Simulation summary

With r²SCAN+rVV10 on rescaled PBEsol geometries, we obtain for an iridium(650) slab (#225) (off-cut from (110), not reconstructed) (remark: not checked against measurements) an E_surf of 3.59 J/m².
In experiments on W (Im-3m), the mean surface energy is 2.9 J/m² (crystal-vapor). Calculations on a tungsten(833) slab (#229) (off-cut from (211), not reconstructed) with r²SCAN+rVV10 on rescaled PBEsol geometries (remark: not checked against measurements) yield an E_surf of 4.31 J/m².
Calculations on a substrate-free ZrO₂ film 12 cation layers thick, cut parallel to the (210) plane of the antipolar Pbca crystal (pristine surface, indexed using lattice parameters 10.1, 5.3 and 5.1 Å) with one-shot HSE06 on r²SCAN+rVV10 orbitals and geometries (remark: not checked against measurements) yield an E_surf (mean of both faces) of 1.51 J/m², a ΔE vs. bulk monoclinic (P21/c) of 344.5 meV per cation and a bulk energy difference ΔE, parent phase minus monoclinic (P21/c) phase of 54.5 meV per cation.
Calculations on a free-standing (110) film of 8 cation layers cut from monoclinic (P21/c) Hf0.5Zr0.5O2 (Hf and Zr in alternate planes, with 3 × (O added as a peroxide) on each face per 38 Å² cell) with r²SCAN+rVV10 (remark: not checked against measurements) yield an E_surf (mean of both faces, relative to the crystal and free O2 at 0 K) of 2.35 J/m², a ΔE vs. bulk m-phase (P21/c) and free O₂ at 0 K of 700.8 meV per cation, a bulk energy difference ΔE, parent phase minus monoclinic (P21/c) phase of 0.4 meV per cation, a ΔE per O added as peroxide (from bare film + O₂, ΔE < 0 favourable) of 0.434 eV, an absolute value of the vacuum-level discontinuity across the film of 0.50 eV and an ionisation energy minus that of the adsorbate-free film (taken from the bulk valence band edge, mean of both sides) of 2.04 eV.
Calculations on free-standing GeO₂(100) (α-PbO₂-type parent phase, Pbcn, No. 60, thickness of 6 cation layers) (top and bottom surfaces each with 3 H₂O added per 25 Å², Miller indices of the 4.3 × 5.3 × 4.8 Å cell) with LDA on r²SCAN+rVV10 geometries (remark: the same calculation in r2SCAN+rVV10 missed its lab check) yield an E_surf (mean of both faces, relative to the crystal and free H2O at 0 K) of -1.31 J/m² and a ΔE_ads per H₂O vs. the bare slab (exothermic if negative) of -1.708 eV.
With r²SCAN+rVV10, we obtain for a vacuum-separated HfO₂ (100) slab containing 5 cation planes and constructed from the nonpolar orthorhombic structure (space group Pbcn) (pristine surface, indexed using lattice parameters 4.9, 5.7 and 5.2 Å) (remark: not checked against measurements; it may have no barrier to the lower form; only metastable) an E_surf (mean of both faces) of 2.35 J/m², a ΔE vs. bulk monoclinic (P21/c) of 990.4 meV per cation, an energy relative to the most stable structure found for this film of 165 meV per cation and an absolute value of the vacuum-level discontinuity across the film of 0.00 eV.
Experiment gives Ni (Fm-3m) a mean surface energy of 2.28 J/m² (crystal-vapor). Calculations on a nickel(301) slab (#225) (off-cut from (100), not reconstructed) with r²SCAN+rVV10 on rescaled PBEsol geometries (remark: not checked against measurements) yield an E_surf of 3.02 J/m².
With one-shot HSE06 on r²SCAN+rVV10 orbitals and geometries, we obtain for a P42/mnm bct ZnO (100) film, free-standing, 6 cation layers (Miller indices referred to a 5.5 × 5.5 × 3.3 Å cell, 2×1 surface cell, 2 HF adsorbed per 36 Å² cell on each surface) (remark: not checked against measurements) an E_surf (mean of both faces, relative to the crystal and free HF at 0 K) of -0.34 J/m², an E − E(bulk P63mc wurtzite + free HF) at 0 K of -11.7 meV per cation, a ΔE of the parent bulk phase versus wurtzite (P63mc) of 50.7 meV per cation and a ΔE_ads per HF vs. the bare slab (exothermic if negative) of -1.122 eV.
In the lab, Co (Fm-3m) shows a mean surface energy of 1.95 J/m² (solid at melting point). Calculations on the (10-10) surface of Co (P63/mmc) (unreconstructed, terrace ending in a close pair of planes) with LDA on rescaled PBEsol geometries (remark: not checked against measurements) yield an E_surf of 2.95 J/m².
Calculations on a free-standing (001) film of 10 cation layers cut from rutile (P42/mnm) TiO2 (2×2 cell, with 3 × (O added as a peroxide) on each face per 84 Å² cell) with PBEsol on r²SCAN+rVV10 geometries (remark: not checked against measurements) yield an E_surf (mean of both faces, relative to the crystal and free O2 at 0 K) of 1.43 J/m², a ΔE per O added as peroxide (from bare film + O₂, ΔE < 0 favourable) of 0.212 eV and an absolute value of the vacuum-level discontinuity across the film of 0.01 eV.
With PBEsol on r²SCAN+rVV10 geometries, we obtain for a free-standing rutile (P42/mnm) SnO₂(110) slab with 2 cation layers (bare surfaces) (remark: not checked against measurements) an E_surf (mean of both faces) of 1.02 J/m², an energy relative to bulk rutile (P42/mnm) of 685.8 meV per cation and an absolute value of the vacuum-level discontinuity across the film of 0.00 eV.
Calculations on the (7 11 9) face of titanium mononitride (#225) (bulk-terminated steps on Ti-terminated (111) terraces, second most stable edge termination in PBEsol at chemical potentials midway between the elemental limits, lowest-coordinated atom Ti (CN = 2), stoichiometric) with LDA on rescaled PBEsol geometries (remark: not checked against measurements) yield an E_surf (chemical potentials midway between the pure elements' limits) of 4.35 J/m².
Calculations on a free-standing β-Ga₂O₃ (010) slab (C2/m phase) with 10 cation layers (12.2 × 3.0 × 5.8 Å cell setting, each surface with 2 × (2 N in place of 3 O) per 69 Å² cell) with LDA on r²SCAN+rVV10 geometries (remark: not checked against measurements; it may have no barrier to the lower form; only metastable) yield an E_surf (mean of both faces, relative to the crystal and free NH3 and H2O at 0 K) of 3.21 J/m², an energy relative to the bulk β (C2/m) phase and free NH3 and H2O at 0 K of 692.3 meV per cation, a net energy cost per swap of 3 O in the bare film for 2 N, supplied by NH₃ with loss of H₂O (negative if downhill) of 3.431 eV and an absolute value of the vacuum-level discontinuity across the film of 0.02 eV.
As measured, Pt (Fm-3m) has a mean surface energy of 2.28 J/m² (at the melting point). Calculations on a platinum(301) slab (#225) (off-cut from (100), not reconstructed) with DFT (PBEsol) (remark: not checked against measurements) yield an E_surf of 2.32 J/m².
With r²SCAN+rVV10 on rescaled PBEsol geometries, we obtain for the (3 3 -1) face of metallic rhodium (#225) (off-cut from (110), not reconstructed) (remark: not checked against measurements; run without spin, though a magnetic state lies lower) an E_surf of 2.94 J/m².